formula & space group & system & method & result \\
\hline
Fe2O3·5H2O & C2 & - & r²SCAN+U+rVV10 & net magnetic moment μ 0.00 μ_B/atom \\
Pt2Au2ZrO5 & Pmn2_1 & - & r2SCAN meta-GGA & formation enthalpy -1.24 eV per atom \\
TaNb2O5 & P2_1/m & - & r2SCAN meta-GGA & calculated electronic band gap 0.00 eV \\
ScMoO4F & C2/c & - & HSE06 hybrid DFT & calculated minimum direct energy gap 5.50 eV; density 3.16 g/cm³; E_hull (compound itself excluded from the hull) 19 meV per atom \\
Ni2CoMoO6 & Pna2_1 & - & r²SCAN+U & density 5.66 g/cm³; E_hull (compound itself excluded from the hull) 80 meV per atom \\
MnCoSi2 & P2_1 & - & r2SCAN meta-GGA & shear modulus G 114 GPa; Young modulus 289 GPa \\
Sn3Sb2Se3 & Pm-3m & (100) surface & r²SCAN+rVV10 & surface energy σ 0.34 J m-2 \\
ZnVN2 & I-42d & j: 0.2, double counting: fixed, bands: pbesol, kelvin: 600 & PBEsol+DMFT at 600 K with J = 0.2 eV and a fixed double counting, paramagnetic & Eg (DMFT, paramagnetic) 0.0 eV; effective mass enhancement from dynamical mean-field theory 1.43; electronic specific heat coefficient γ per formula unit from dynamical mean-field theory 15.6 mJ/(mol K²); maximum single-axis long-lived local moment of the paramagnetic phase from DMFT 0.37 μB; max. local √⟨m_z²⟩ (DMFT) 1.58 μB \\
rocksalt NaCl & Fm-3m & - & r²SCAN+rVV10 & net magnetic moment μ 0.00 μ_B/atom \\
Ga2V2S5 & R3m & - & r2SCAN meta-GGA & density 3.79 g/cm³; E_hull (compound itself excluded from the hull) -3 meV per atom; energy of cohesion 4.37 eV per atom \\
TiMn7Ni8Sb8 & F-43m & - & r2SCAN meta-GGA & largest site-resolved magnetic moment 3.93 μB; magnetisation μ0M 0.83 T; absolute spin polarisation at the Fermi level 76 %; energy by which FM order is favored over the best competing order 53 meV per magnetic atom \\
TaFeAl2 & P-1 & - & r2SCAN meta-GGA & net magnetic moment μ 0.00 μ_B/atom \\